- BaAg3Zn2 (space group Cmcm), (530) surface: r²SCAN+rVV10 surface energy per unit area 0.95 J/m2
- UPtGe (space group Pnma): r²SCAN ΔHf -0.86 eV atom⁻¹
- ScTi2N (space group Cmmm), phosphorus at an interstitial site (P_i): r²SCAN Eb of one added P atom 0.44 eV, excess volume of the cell with one added P atom over the pristine cell 19.4 Å³, change in total cell magnetisation on addition of one phosphorus atom 0.00 μB
- AlHf4N3 (space group P6_3/mmc), neutral nitrogen vacancy (V_N): r²SCAN net moment change per monovacancy (ΔM_vac) 0.00 μB
- LiPd2Tl(101) surface (space group I4/mmm): r²SCAN surface energy per unit area 1.03 J/m2
- PaFeAl (space group C2/m): r²SCAN ΔHf -0.34 eV atom⁻¹
- AlVO3 (space group R-3), (100) surface: r²SCAN+U (remark: with the H2O split) energy change upon H2O adsorption on a metal or metalloid ion -1.43 eV, E_ads(H2O) − E_ads(NH3) on a metal or metalloid ion -0.08 eV
- BaTa2O6(0001) surface (space group P-31m): r²SCAN+rVV10 (remark: about 2.6 eV more on a face of like energy) semi-local DFT electron affinity (EA) -0.19 eV, semilocal IP 4.67 eV
- Lu2Ni21B6 (space group Fm-3m): r²SCAN bulk modulus K 224 GPa
- CaHg2Te3 (space group Cc): r²SCAN+rVV10 ρ_calc 7.09 g cm⁻³, energy relative to competing phases 136 meV per atom, E_coh 2.46 eV atom⁻¹
- Ag16Ga7AlB8S32 (space group I-4): r²SCANh computed electronic band gap Eg with SOC included 2.84 eV, ρ_calc 4.65 g cm⁻³, energy relative to competing phases 23 meV per atom
- CsTbSe4 (space group P4/nbm): r²SCAN ΔHf -1.37 eV atom⁻¹